Simulation summary

Formula	System	Method	Remark	Result
α-cristobalite SiO2(101) with 4.9 single silanols per nm²	reaction O-Zr(C5H5)(NMe2)2* + O3 → O-Zr(NMe2)2(C5H5O3)* (oxidant's insertion; following O-H* + ZrCp(NMe2)3 → O-Zr(C5H5)(NMe2)2* + HNMe2; the grafted Zr is bonded to one O of the surface), 1.63 nm² cell	RPBE//r2SCAN+rVV10	not checked against measurements; an electron probably moves on adsorption; the surface has already gained unpaired spins	precursor-state adsorption energy before reaction (negative = bound) -0.35 eV
Si(100)-(2×1), with one H on each dimer atom	etch step (*Ge)2(*GeH)SiF + HF(g) → (*Ge)2SiF2 + *GeH2 (HF breaking the Si-Ge dimer bond; Ge in place of three of the site's Si neighbours), 1.18 nm² cell	r2SCAN+rVV10	not checked against measurements	adsorption energy of the unreacted molecule (negative = exothermic) -0.31 eV; ΔE from the separated reactants to the product -1.45 eV
clean germanium-terminated silicon (001) surface, 2×1	reaction PH3(g) → PH2* + H* (dissociative adsorption) at the two atoms of one dimer (bare Ge and bare Ge), surface cell area 2.36 nm²	HSE06-D3(BJ)//r2SCAN+rVV10	not checked against measurements	precursor-state adsorption energy before reaction (negative = bound) -1.19 eV; ΔE_rxn from the separated reactants to the product -1.67 eV